{"formula": "amorphous InGaZnO4 of low density (5.24 g/cm³)", "case": "O atom (bonded to 1 In, 1 Ga and 1 Zn; to 1 In and 2 Ga without the defect; 2.16 Å from the defect) at an O vacancy (charge +2; the missing O was bonded to 1 Ga and 3 Zn; nearest metals Zn at 1.8 Å, Ga at 2.0 Å, Zn at 2.8 Å, Zn at 2.8 Å and In at 3.5 Å)", "xc": "r²SCAN", "remark": "such values missed their lab check; a learned potential made the glass; includes a lasting rearrangement of the glass", "C_Q(¹⁷O) [MHz]": 5.20, "electric field gradient asymmetry parameter": 0.35}